{"compound": "non-crystalline InGaZnO₄ formed by cooling at 270 kelvin per picosecond", "system": "O atom (bonded to 2 Ga and 1 Zn; 3.66 Å from the defect) at interstitial H (charge +1; as a hydroxyl; nearest metals Zn at 2.5 Å, Zn at 2.5 Å, In at 2.7 Å, Ga at 3.0 Å and Ga at 3.0 Å)", "method": "HSE06 on r2SCAN geometries", "remark": "such values missed their lab check; a learned potential made the glass", "C_Q(¹⁷O) [MHz]": 5.29}